First-principles data

clean Pt(111), surface Pt atom (bonded to 9 Pt, and to W of the adsorbate; 0.3 Å above the adsorbate-free surface's top heavy atom) beside the adsorbed product of the step WF6 → WF5* + F*, coverage 0.94 per nm² / RPBE ΔSCF on r2SCAN+rVV10 geometries (remark: its lab check passed, but had no case like this; the program warned about the relaxation's electronic state; the product may have lower forms) / core-level Pt 4f7/2 binding energy (from the Fermi level, calibrated to one measured line): 71.73 eV / core-level Pt 4f7/2 binding-energy shift (relative to the substrate's own line): 0.67 eV